Relaxed structures from a DFT study of OC(O)CFO adsorbed on Ir(100)

They can include metastable forms and reference structures, such as a clean host or a free molecule. Learned potentials proposed many of the starting structures, and made any amorphous part.

A slab (C2FIr80O3), relaxed in rev-vdW-DF2 with the first 48 atoms held:
86
Lattice="10.9144 0 0 0 10.9144 0 0 0 25" pbc="T T F"
Ir 0 0 6
Ir 2.729 0 6
Ir 5.457 0 6
Ir 8.186 0 6
Ir 0 2.729 6
Ir 2.729 2.729 6
Ir 5.457 2.729 6
Ir 8.186 2.729 6
Ir 0 5.457 6
Ir 2.729 5.457 6
Ir 5.457 5.457 6
Ir 8.186 5.457 6
Ir 0 8.186 6
Ir 2.729 8.186 6
Ir 5.457 8.186 6
Ir 8.186 8.186 6
Ir 1.364 1.364 7.929
Ir 4.093 1.364 7.929
Ir 6.822 1.364 7.929
Ir 9.55 1.364 7.929
Ir 1.364 4.093 7.929
Ir 4.093 4.093 7.929
Ir 6.822 4.093 7.929
Ir 9.55 4.093 7.929
Ir 1.364 6.822 7.929
Ir 4.093 6.822 7.929
Ir 6.822 6.822 7.929
Ir 9.55 6.822 7.929
Ir 1.364 9.55 7.929
Ir 4.093 9.55 7.929
Ir 6.822 9.55 7.929
Ir 9.55 9.55 7.929
Ir 0 0 9.859
Ir 2.729 0 9.859
Ir 5.457 0 9.859
Ir 8.186 0 9.859
Ir 0 2.729 9.859
Ir 2.729 2.729 9.859
Ir 5.457 2.729 9.859
Ir 8.186 2.729 9.859
Ir 0 5.457 9.859
Ir 2.729 5.457 9.859
Ir 5.457 5.457 9.859
Ir 8.186 5.457 9.859
Ir 0 8.186 9.859
Ir 2.729 8.186 9.859
Ir 5.457 8.186 9.859
Ir 8.186 8.186 9.859
Ir 1.375 1.378 11.834
Ir 4.083 1.378 11.834
Ir 6.819 1.359 11.81
Ir 9.553 1.359 11.81
Ir 1.374 4.093 11.844
Ir 4.083 4.093 11.844
Ir 6.82 4.093 11.807
Ir 9.552 4.093 11.807
Ir 1.375 6.807 11.834
Ir 4.083 6.807 11.834
Ir 6.819 6.827 11.81
Ir 9.553 6.827 11.81
Ir 1.36 9.55 11.81
Ir 4.097 9.55 11.81
Ir 6.824 9.55 11.814
Ir 9.547 9.55 11.814
Ir 8.186 0.001 13.636
Ir 5.488 2.726 13.634
Ir 8.186 2.728 13.63
Ir 10.884 2.726 13.634
Ir 5.488 5.46 13.634
Ir 8.186 5.458 13.63
Ir 10.884 5.46 13.634
Ir 2.729 8.21 13.634
Ir 5.461 8.189 13.639
Ir 8.186 8.185 13.636
Ir 10.91 8.189 13.639
Ir 2.729 10.89 13.634
Ir 5.461 10.911 13.639
Ir 10.91 10.911 13.639
Ir 2.729 2.677 13.723
Ir 2.729 5.508 13.723
O 2.729 2.953 15.777
O 2.729 5.228 15.779
C 2.729 4.09 16.333
C 2.729 4.054 17.863
F 2.714 5.304 18.373
O 2.74 3.078 18.536

A slab (C2FIr80O3), relaxed in rev-vdW-DF2 with the first 48 atoms held:
86
Lattice="10.9144 0 0 0 10.9144 0 0 0 25" pbc="T T F"
Ir 0 0 6
Ir 2.729 0 6
Ir 5.457 0 6
Ir 8.186 0 6
Ir 0 2.729 6
Ir 2.729 2.729 6
Ir 5.457 2.729 6
Ir 8.186 2.729 6
Ir 0 5.457 6
Ir 2.729 5.457 6
Ir 5.457 5.457 6
Ir 8.186 5.457 6
Ir 0 8.186 6
Ir 2.729 8.186 6
Ir 5.457 8.186 6
Ir 8.186 8.186 6
Ir 1.364 1.364 7.929
Ir 4.093 1.364 7.929
Ir 6.822 1.364 7.929
Ir 9.55 1.364 7.929
Ir 1.364 4.093 7.929
Ir 4.093 4.093 7.929
Ir 6.822 4.093 7.929
Ir 9.55 4.093 7.929
Ir 1.364 6.822 7.929
Ir 4.093 6.822 7.929
Ir 6.822 6.822 7.929
Ir 9.55 6.822 7.929
Ir 1.364 9.55 7.929
Ir 4.093 9.55 7.929
Ir 6.822 9.55 7.929
Ir 9.55 9.55 7.929
Ir 0 0 9.859
Ir 2.729 0 9.859
Ir 5.457 0 9.859
Ir 8.186 0 9.859
Ir 0 2.729 9.859
Ir 2.729 2.729 9.859
Ir 5.457 2.729 9.859
Ir 8.186 2.729 9.859
Ir 0 5.457 9.859
Ir 2.729 5.457 9.859
Ir 5.457 5.457 9.859
Ir 8.186 5.457 9.859
Ir 0 8.186 9.859
Ir 2.729 8.186 9.859
Ir 5.457 8.186 9.859
Ir 8.186 8.186 9.859
Ir 9.532 1.349 11.843
Ir 1.362 1.362 11.809
Ir 4.097 1.364 11.82
Ir 6.825 1.371 11.824
Ir 1.361 4.095 11.81
Ir 4.098 4.087 11.824
Ir 6.818 4.1 11.819
Ir 9.533 4.073 11.836
Ir 1.365 6.818 11.814
Ir 4.088 6.822 11.81
Ir 6.817 6.826 11.81
Ir 9.557 6.816 11.805
Ir 1.368 9.546 11.811
Ir 4.092 9.553 11.817
Ir 6.82 9.556 11.827
Ir 9.545 9.554 11.824
Ir 0.01 2.726 13.638
Ir 2.703 2.732 13.634
Ir -0.001 5.457 13.638
Ir 2.725 5.462 13.638
Ir 5.45 5.48 13.634
Ir 8.183 5.47 13.635
Ir 0.006 8.179 13.635
Ir 2.733 8.186 13.635
Ir 5.456 8.191 13.642
Ir 8.19 8.157 13.63
Ir 0.034 10.904 13.638
Ir 2.728 10.911 13.641
Ir 5.47 0.031 13.703
Ir 8.222 2.75 13.703
Ir 5.373 2.759 13.683
Ir 8.246 10.857 13.7
O 6.719 2.283 15.199
C 6.513 0.896 15.47
O 7.652 0.225 15.621
C 5.473 0.727 16.568
O 4.658 1.52 16.919
F 5.564 10.401 17.112

A slab (C2FIr80O3), relaxed in rev-vdW-DF2 with the first 48 atoms held:
86
Lattice="10.9144 0 0 0 10.9144 0 0 0 25" pbc="T T F"
Ir 0 0 6
Ir 2.729 0 6
Ir 5.457 0 6
Ir 8.186 0 6
Ir 0 2.729 6
Ir 2.729 2.729 6
Ir 5.457 2.729 6
Ir 8.186 2.729 6
Ir 0 5.457 6
Ir 2.729 5.457 6
Ir 5.457 5.457 6
Ir 8.186 5.457 6
Ir 0 8.186 6
Ir 2.729 8.186 6
Ir 5.457 8.186 6
Ir 8.186 8.186 6
Ir 1.364 1.364 7.929
Ir 4.093 1.364 7.929
Ir 6.822 1.364 7.929
Ir 9.55 1.364 7.929
Ir 1.364 4.093 7.929
Ir 4.093 4.093 7.929
Ir 6.822 4.093 7.929
Ir 9.55 4.093 7.929
Ir 1.364 6.822 7.929
Ir 4.093 6.822 7.929
Ir 6.822 6.822 7.929
Ir 9.55 6.822 7.929
Ir 1.364 9.55 7.929
Ir 4.093 9.55 7.929
Ir 6.822 9.55 7.929
Ir 9.55 9.55 7.929
Ir 0 0 9.859
Ir 2.729 0 9.859
Ir 5.457 0 9.859
Ir 8.186 0 9.859
Ir 0 2.729 9.859
Ir 2.729 2.729 9.859
Ir 5.457 2.729 9.859
Ir 8.186 2.729 9.859
Ir 0 5.457 9.859
Ir 2.729 5.457 9.859
Ir 5.457 5.457 9.859
Ir 8.186 5.457 9.859
Ir 0 8.186 9.859
Ir 2.729 8.186 9.859
Ir 5.457 8.186 9.859
Ir 8.186 8.186 9.859
Ir 1.364 1.364 11.797
Ir 4.104 1.362 11.818
Ir 9.535 1.364 11.829
Ir 1.369 4.101 11.803
Ir 4.109 4.077 11.83
Ir 6.82 4.096 11.824
Ir 9.544 4.082 11.825
Ir 1.365 6.822 11.815
Ir 4.085 6.819 11.802
Ir 6.821 6.822 11.808
Ir 9.559 6.823 11.804
Ir 1.364 9.543 11.805
Ir 6.82 9.548 11.83
Ir 4.105 9.559 11.823
Ir 9.541 9.564 11.831
Ir 6.818 1.362 11.851
Ir 0.038 0.001 13.636
Ir 0.041 2.734 13.633
Ir 2.704 2.731 13.634
Ir 0.007 5.461 13.637
Ir 2.726 5.46 13.635
Ir 5.455 5.471 13.633
Ir 8.19 5.479 13.629
Ir 0.005 8.182 13.637
Ir 2.725 8.181 13.635
Ir 5.45 8.165 13.631
Ir 8.189 8.162 13.632
Ir 2.699 10.909 13.631
Ir 5.372 2.749 13.697
Ir 8.288 2.784 13.695
Ir 5.343 10.885 13.698
Ir 8.286 10.872 13.727
O 6.76 0.139 15.306
O 6.846 2.461 15.297
C 7.387 1.278 15.561
C 8.424 1.279 16.668
F 8.685 0.018 17.085
O 8.941 2.238 17.141

A slab (C2FIr80O3), relaxed in rev-vdW-DF2 with the first 48 atoms held:
86
Lattice="10.9144 0 0 0 10.9144 0 0 0 25" pbc="T T F"
Ir 0 0 6
Ir 2.729 0 6
Ir 5.457 0 6
Ir 8.186 0 6
Ir 0 2.729 6
Ir 2.729 2.729 6
Ir 5.457 2.729 6
Ir 8.186 2.729 6
Ir 0 5.457 6
Ir 2.729 5.457 6
Ir 5.457 5.457 6
Ir 8.186 5.457 6
Ir 0 8.186 6
Ir 2.729 8.186 6
Ir 5.457 8.186 6
Ir 8.186 8.186 6
Ir 1.364 1.364 7.929
Ir 4.093 1.364 7.929
Ir 6.822 1.364 7.929
Ir 9.55 1.364 7.929
Ir 1.364 4.093 7.929
Ir 4.093 4.093 7.929
Ir 6.822 4.093 7.929
Ir 9.55 4.093 7.929
Ir 1.364 6.822 7.929
Ir 4.093 6.822 7.929
Ir 6.822 6.822 7.929
Ir 9.55 6.822 7.929
Ir 1.364 9.55 7.929
Ir 4.093 9.55 7.929
Ir 6.822 9.55 7.929
Ir 9.55 9.55 7.929
Ir 0 0 9.859
Ir 2.729 0 9.859
Ir 5.457 0 9.859
Ir 8.186 0 9.859
Ir 0 2.729 9.859
Ir 2.729 2.729 9.859
Ir 5.457 2.729 9.859
Ir 8.186 2.729 9.859
Ir 0 5.457 9.859
Ir 2.729 5.457 9.859
Ir 5.457 5.457 9.859
Ir 8.186 5.457 9.859
Ir 0 8.186 9.859
Ir 2.729 8.186 9.859
Ir 5.457 8.186 9.859
Ir 8.186 8.186 9.859
Ir 1.362 1.37 11.816
Ir 4.098 1.356 11.803
Ir 6.831 1.366 11.822
Ir 9.561 1.372 11.834
Ir 4.088 4.089 11.8
Ir 6.824 4.095 11.82
Ir 9.554 4.088 11.837
Ir 1.344 6.806 11.831
Ir 4.088 6.832 11.797
Ir 6.83 6.82 11.82
Ir 1.372 9.544 11.801
Ir 9.546 9.545 11.801
Ir 4.094 9.552 11.808
Ir 6.818 9.556 11.809
Ir 1.343 4.086 11.851
Ir 9.542 6.793 11.86
Ir 5.457 0.003 13.635
Ir 8.185 0 13.642
Ir 2.77 2.718 13.629
Ir 5.454 2.729 13.633
Ir 2.752 5.459 13.63
Ir 5.413 5.467 13.62
Ir -0.001 8.21 13.636
Ir 2.732 8.188 13.634
Ir 5.45 8.194 13.632
Ir 8.178 8.223 13.64
Ir 0.007 10.869 13.623
Ir 2.736 10.909 13.634
Ir 0.055 2.623 13.721
Ir 8.186 2.747 13.703
Ir 0.034 5.512 13.729
Ir 8.107 5.515 13.706
C 8.606 3.691 15.601
O 8.006 4.886 15.621
C 10.164 3.829 15.668
O 10.667 5.027 15.713
O 10.884 2.769 15.797
F 8.177 2.891 16.634
